We ran HSE06 hybrid DFT on cubic Ti7GaN2 (space group Fm-3m) and found that its calculated E_gap is 0.0 eV.